Calculated properties

Calculations on CuIn2GeO6 [C2/c] with r2SCAN+rVV10 yield an E_f of -1.67 eV atom⁻¹. Calculations on AgCuSbO₄ [P2/c] with r2SCAN+rVV10 yield an E_f of -1.05 eV atom⁻¹. Calculations on SnOS [Pca2₁] with r2SCAN+rVV10 yield an atomic volume of 19.0 Å3/atom. With r2SCAN+DMFT at 600 K with a fixed double counting, we obtain for NiPdCu [I4mm] (double counting: fixed, bands: r2scan, kelvin: 600) a magnetic-ion character at the poorer band edge in DMFT, set to 0 if gapless or if a wide band determines the gap of 0.00 %. Calculations on CaCd3Zn4Al4As4S8 [R3m] with r2SCAN yield an E_f of -0.87 eV atom⁻¹. Calculations on Zn11Sn3Ge4Sb2Te10 [I-4m2] with PBEsol yield a volumetric mass density of 5.68 g cm⁻³, a formation energy with respect to competing phases of 21 meV/atom and a density of states at the Fermi energy of 0.04 per eV per atom. Calculations on Sc₃TiMnP₅ [P3m1] with r2SCAN+rVV10 yield an E_f of -1.30 eV atom⁻¹. With r2SCAN+rVV10, we obtain for Sn₂O [C2] a volumetric mass density of 5.99 g cm⁻³, a formation energy with respect to competing phases of 38 meV/atom, a cohesive energy per atom of 4.20 eV atom⁻¹ and a density of states at the Fermi energy of 0.01 per eV per atom.